Computed values

Sn at the Σ5 (310)[001] symmetric tilt grain boundary in fcc Au, one solute atom per 0.54 nm² by PBEsol (remark: the same calculation in r2SCAN missed its lab check) → segregation energy at the most stable site, relative to a substitutional site in bulk Au (negative = favorable segregation) -0.65 eV